| Formula | Symmetry | Theory | Remark | Result |
|---|---|---|---|---|
| Bi1 Fe2 O6 Ti1 | R3 | PBE | doubtful: it includes the strain energy of another functional's geometry | formation energy -1.67 eV/atom |
| Cd2 Se1 Te1 | R3m | rSCAN | doubtful: it includes the strain energy of another functional's geometry | energy relative to the P3m1 structure -1.60 meV/atom |
| Se2 Te2 Ti1 W1 | P3m1 | optB88-vdW | - | density of states within about 0.2 eV of the Fermi level 0.287 states/eV per atom |
| C1 N2 Nb1 Ta2 | Ima2 | revTPSS | doubtful: it includes the strain energy of another functional's geometry | formation energy -0.90 eV/atom |